rhombohedral AgNiPt2 (R-3m) | DFT-PBEsol | formation energy -0.02 eV per atom